First-principles data

Calculations on TiMo2AlC2 (space group P63/mmc) with DFT-r2SCAN yield a cell volume per atom of 12.1 Å³ per atom.